At the r2SCAN on r2SCAN+rVV10 geometries level, intact adsorbed AlMeCl2 on Ir(111)-(2×2)-O (θ = 1/4, fcc sites) (coverage 0.98 per nm²) (remark: at best metastable, as a reacted form is lower) shows a work function with the adsorbate of 5.90 eV.

At the r2SCAN on r2SCAN+rVV10 geometries level, the adsorbed product of the step N-Ti(C5H5)(NMe2)2* + NH3 → N-Ti(C5H5)(NH2)(NMe2)* + HNMe2 (earlier: TiCp(NMe2)3 binds at N-H and loses NMe2 as HNMe2) on TiN(111) with a full NH adlayer extending the nitrogen sublattice (coverage 1.08 per nm²) (remark: an idealized termination; the product may have lower forms) shows a work function with the adsorbate of 2.77 eV.